DFT results

Within DFT-PBEsol, an AlInS3(10-10) slab (P6_3/mmc, no. 194) (thickness t = 6.8 Å) is found to have an electron affinity (EA) of 4.78 eV.

Within PBE+D3(BJ), a (110) slab of gallium arsenide (GaAs) (thickness t = 4.0 Å) is found to have an electron affinity (EA) of 3.67 eV. In experiments on it, the electron affinity is 4.07 eV (single crystal, (110) face, photoelectric threshold minus gap).

a rutile tin dioxide(001) slab (thickness t = 8.1 Å) was studied in DFT-PBE, where its electron affinity (EA) equals 6.00 eV. As measured, SnO2 (rutile, P42/mnm) has an electron affinity of 4.5 eV (approximate, from conduction band minimum versus vacuum).

Within revPBE, a zinc-blende GeSi(110) slab (F-43m, no. 216) (H-terminated 5.9 Å slab) is found to have an electron affinity (EA) of 3.07 eV.

A 2D sheet of MoSeTe (P-3m1, no. 164) (2-layer) was studied in DFT (LDA), where its electron affinity (EA) equals 3.83 eV.

Within HSE06@PBE, a zinc-blende ZnO(110) slab (thickness t = 4.8 Å) is found to have an electron affinity (EA) of 4.21 eV. When ZnO (phase not stated) is measured, the electron affinity is 4.1 eV (from conduction band level).

A 2D sheet of MoS2Se2W (Pm, no. 6) (2-layer) was studied in r2SCAN+D3(BJ) (remark: doubtful), where its electron affinity (EA) equals 5.05 eV.

Within DFT-r2SCAN, a (100) slab of hafnium germanate (HfGeO4) (Cmmm, no. 65) (thickness t = 13.1 Å) is found to have an electron affinity (EA) of 6.84 eV.

a rutile germanium dioxide(110) slab (P4_2/mnm, no. 136) (thickness t = 15.9 Å) was studied in DFT-PBEsol, where its electron affinity (EA) equals 6.74 eV.

Within DFT-PBEsol, an AlGaN3Sc(110) slab (I4mm, no. 107) (thickness t = 8.6 Å) is found to have an electron affinity (EA) of 2.58 eV.

a LiScTe2(11-20) slab (R3m, no. 160) (thickness t = 9.2 Å) was studied in DFT-r2SCAN, where its electron affinity (EA) equals 3.89 eV.

a Li2NbO6Ta(11-20) slab (R-3, no. 148) (thickness t = 5.2 Å) was studied in HSE06@PBE, where its electron affinity (EA) equals 2.75 eV.

Within DFT-PBEsol, the (11-20) surface of ilmenite-type ZnTiO3 (R-3) (5.1 Å film) is found to have an electron affinity (EA) of 4.06 eV.

A 2D sheet of skippenite (Bi2Se2Te) (R-3m, no. 166) (1-layer slab) was studied in PBE+D3(BJ), where its electron affinity (EA) equals 4.71 eV.

A 2D sheet of Ge4H was studied in DFT-HSE06, where its electron affinity (EA) equals 3.89 eV.

A 2D sheet of GeSb2Se2Te2 (R3m, no. 160) (1-layer slab) was studied in DFT-PBE (remark: doubtful), where its electron affinity (EA) equals 4.20 eV.

Within DFT-PBEsol, the (11-20) surface of Y2ScGaN4 (R3m) (8.2 Å film) is found to have an electron affinity (EA) of 2.54 eV.

The (110) surface of chalcopyrite MgSnAs2 (I-42d) (8.7 Å film) was studied in DFT-PBE, where its electron affinity (EA) equals 4.29 eV.

Within DFT-PBEsol, a (100) slab of cesium chromium trichloride (CsCrCl3) (C2/m, no. 12) (thickness t = 18.6 Å) (remark: not the ground state) is found to have an electron affinity (EA) of 2.92 eV.

A 2D sheet of In3STe2 was studied in DFT-PBEsol, where its electron affinity (EA) equals 3.94 eV.

A 2D sheet of Mo2S3Se (P2_1/m, no. 11) (2-layer) was studied in r2SCAN+D3(BJ), where its electron affinity (EA) equals 4.04 eV.

A sheet of WMoS4 (Cm) (2 layers) was studied in PBE+D3(BJ) (remark: doubtful), where its electron affinity (EA) equals 4.10 eV.

Within optB86b-vdW, a sheet of InGaSSe (remark: doubtful) is found to have an electron affinity (EA) of 4.23 eV.

A thin film exposing the (10-10) face of cadmium telluride (CdTe) (film thickness ~12 Å) was studied in PBEsol+D3(BJ), where its electron affinity (EA) equals 4.23 eV.

Within RPBE, a Cl5Li2Lu(100) slab (I4/m, no. 87) (thickness t = 8.1 Å) is found to have an electron affinity (EA) of 3.75 eV.

a tetragonal rutile vanadium dioxide(001) slab (thickness t = 5.6 Å) was studied in PBE+U, where its electron affinity (EA) equals 4.95 eV.

Within DFT-PBEsol, the (010) surface of orthorhombic MgSiN2 (Pna21) (12.9 Å film) is found to have an electron affinity (EA) of 2.52 eV.

Within r2SCAN0+D4, an Al2Ga2InSb5(11-20) slab (R3m, no. 160) (thickness t = 4.4 Å) is found to have an electron affinity (EA) of 3.22 eV.

Within DFT-PBE, the (11-20) surface of In5NAs4 (R3m) (6.3 Å film) is found to have an electron affinity (EA) of 4.39 eV.

A sheet of BP (P63/mmc) (3 layers) was studied in rev-vdW-DF2, where its electron affinity (EA) equals 5.15 eV.

A 2D sheet of antimony trisulfide (Sb2S3) (R-3m, no. 166) (1-layer slab) was studied in PBE+D3(BJ), where its electron affinity (EA) equals 5.06 eV.

The (11-20) surface of Zn2SSe (R3m) (7.8 Å film) was studied in TPSS, where its electron affinity (EA) equals 3.46 eV.